Calculated properties

Sc5Sn2Sb (I4/mcm, #140), neutral Sb-on-Sn antisite (Sb(Sn)), 32 atoms per supercell / r²SCAN+SOC / DOS within ~0.4 eV of EF: 1.064 states/eV per atom
Ta2GaC MAX phase (P63/mmc), Sn substituting for Ta, 1 in 16 / r²SCAN+SOC / DOS within ~0.4 eV of EF: 0.344 states/eV per atom
3R-tantalum(IV) selenide, substitutional In on the Ta site (In(Ta)), 25% In-doped / r²SCAN+D3(BJ) / DOS within ~0.4 eV of EF: 0.256 states/eV per atom
MgYGe (I4/mmm, #139), substitutional Sb on the Ge site (Sb(Ge)), site fraction 1/10 / DFT-HSE06 / DOS within ~0.4 eV of EF: 0.260 states/eV per atom
CsCl-type LaAg (Pm-3m, #221) / SG4 / DOS within ~0.4 eV of EF: 1.082 states/eV per atom
Ca8BiSb5 (I-4, #82) / MS-PBEl / DOS within ~0.4 eV of EF: 0.591 states/eV per atom
Mo4Cr5 (I4/mmm) / DFT (LDA) / DOS within ~0.4 eV of EF: 0.865 states/eV per atom
ZrSnS3Te (P3m1, #156), neutral S-site vacancy (V(S)) (site 2 of 3), 24 atoms per supercell / rVV10 / DOS within ~0.4 eV of EF: 0.228 states/eV per atom
Sr2PtPd3Ga4 (P-4m2, #115), neutral Pd-site vacancy (V(Pd)) (4-fold site), 30 atoms per supercell / DFT-r2SCAN / DOS within ~0.4 eV of EF: 0.460 states/eV per atom
Ca3CoRhO6 (R-3c, #167), neutral Ca-on-Co antisite (Ca(Co)), 44 atoms per supercell / DFT (LDA) / DOS within ~0.4 eV of EF: 0.482 states/eV per atom / electron spin polarization in an energy window around EF: -31.22 % / net spin magnetization integrated over the cell: 8.985 μB / largest local spin magnetic moment μ_spin: 2.670 μB
HfW3Mo4N8 (Pm, #6), substitutional C on the N site (C(N)) (site 5 of 8), 12.5% C-doped / DFT-HSE06 / DOS within ~0.4 eV of EF: 0.268 states/eV per atom
Al8C3N4 (R-3m, #166) / DFT (LDA) / DOS within ~0.4 eV of EF: 0.088 states/eV per atom
Zr2TiMo3N6 (P312, #149), neutral Zr-site vacancy (V(Zr)) (site 2 of 2), 36 atoms per supercell / DFT-PBEsol / DOS within ~0.4 eV of EF: 0.383 states/eV per atom
Ca2LaCu4Si4 (C2/m, #12), substitutional Mn on the Cu site (Mn(Cu)) (3-fold site), site fraction 1/12 / WC / DOS within ~0.4 eV of EF: 0.485 states/eV per atom / electron spin polarization in an energy window around EF: -4.90 % / net spin magnetization integrated over the cell: 3.298 μB / largest local spin magnetic moment μ_spin: 3.310 μB
Al4Zr2C5 (R-3m), Au substituting for Al (site 1 of 2), 1 in 12 / DFT-HSE06 / DOS within ~0.4 eV of EF: 0.175 states/eV per atom
Mn3Cu3Se8 (R-3m, #166) / DFT-PBEsol / DOS within ~0.4 eV of EF: 0.571 states/eV per atom / electron spin polarization in an energy window around EF: -10.22 % / largest local spin magnetic moment μ_spin: 2.599 μB
Ba3ZrRu2O9 (P63/mmc, #194) / SOGGA / DOS within ~0.4 eV of EF: 0.481 states/eV per atom
Pt7Ag5 (P2/m, #10), neutral Ag-on-Pt antisite (Ag(Pt)) (next to 5 Ag and 7 Pt), 24 atoms per supercell / DFT-r2SCAN / DOS within ~0.4 eV of EF: 0.711 states/eV per atom
TaNb12Sb3 (Pmmm, #47) / DFT-PBEsol (remark: doubtful: the average over energy may be far from the value at the Fermi level itself, and can even change the other way) / DOS within ~0.4 eV of EF: 0.749 states/eV per atom
WTi2SiC4 (Pm, #6) / SCAN+rVV10 / DOS within ~0.4 eV of EF: 0.313 states/eV per atom
Mg2RhAl3 (P63/mmc, #194), neutral Al-on-Rh antisite (Al(Rh)), 36 atoms per supercell / LAK / DOS within ~0.4 eV of EF: 0.312 states/eV per atom
ScAg8Zn4 (C2/m), neutral Zn-on-Ag antisite (14-fold site), 26-atom cell / BLYP / DOS within ~0.4 eV of EF: 0.454 states/eV per atom
LaIrIn4 (Pmma), neutral La vacancy, 24-atom cell / DFT-r2SCAN (remark: doubtful: the average over energy may be far from the value at the Fermi level itself, and can even change the other way) / DOS within ~0.4 eV of EF: 0.288 states/eV per atom
Pt4Ni2GeSi2 (Pm) / DFT-HSE06 / DOS within ~0.4 eV of EF: 0.166 states/eV per atom